Calculated properties

Formula  Space group  measured  Functional  Remark  ΔEf [eV/atom]
orthorhombic Ti3Al5  No. 47  -  SCAN  doubtful: it includes the strain energy of another functional's geometry  -0.45
orthorhombic WSeTe  No. 62  -  rev-vdW-DF2  -  -0.28
trigonal MgZnSSe  No. 156  -  PET-OMat-S (machine-learned potential)  -  -1.06
monoclinic Ga5BN3P3  No. 8  -  MACE-MPA-0 (machine-learned potential)  -  -0.15
trigonal ScInN2  No. 164  -  PBEsol  -  -0.93
cubic perovskite yttrium orthoaluminate  No. 221  YAlO3 (perovskite, Pnma): formation enthalpy = -1813.4 kJ/mol (298 K)  LDA  -  -3.61
tetragonal Au3In3N2Sb2  No. 99  -  PBEsol  -  0.46
tetragonal Eu2Ru5Ga9  No. 139  -  PBE+U  -  -0.37
cubic NbW  No. 221  -  WC  -  -0.05
orthorhombic MnFe2Pt2Pd7  No. 25  -  PBE  -  -0.17
orthorhombic Ge15C  No. 38  -  SCAN  doubtful: it includes the strain energy of another functional's geometry  0.16
Ge4SSe3  Cc  -  r2SCAN+rVV10  -  -0.24
trigonal Cu2ScGaO4  No. 164  -  PBE  -  -1.81
hexagonal PtMoS4  No. 187  -  PET-OMAD-S (machine-learned potential)  doubtful: it includes the strain energy of another functional's geometry  -0.38
Ta3VS10  P-4  -  PBEsol  -  -0.60
tetragonal SnGeTe2  No. 123  -  LDA  -  -0.16
TiCoNiAg  P4mm  -  LDA  doubtful: it includes the strain energy of another functional's geometry  -0.14
tetragonal SnZnO2  No. 99  -  rev-vdW-DF2  -  -1.27
cubic CoAl3  No. 221  CoAl3 (phase not stated): formation enthalpy = -36.4 kcal/mol (298 K)  SevenNet-l3i5 (machine-learned potential)  -  -0.26
rhombohedral Ru4GeSi3  No. 146  -  PBE  -  -0.52
SnZnS2  P-6m2  -  LDA  -  -0.53
orthorhombic barium germanate  -  -  PBEsol+D3  doubtful: it includes the strain energy of another functional's geometry  -2.35
InBN2  P3m1  -  MACE-MPA-0 (machine-learned potential)  -  0.13
RuTeSe  Pmn21  -  PBE  -  -0.28